| crystal | symmetry | system | theory | remark | result |
|---|---|---|---|---|---|
| Ta2Cr3CN4 | Amm2 | lattice parameters set to Ta2Nb3CN4 values | PBEsol | - | mean distance to the nearest neighbour 2.172 Å; mean distance from the Cr site to its 6 nearest neighbours 2.215 Å |
| ZrSi | Fm-3m | - | PBE | - | elastic constant C44 22.11 GPa |
| MnCdZn2O4 | Pm | - | PBE | - | formation energy -1.29 eV per atom |
| In4Cl3Br | P4/mmm | at 1.5 GPa | optB88-vdW | doubtful | mean electron effective mass 0.17 electron masses |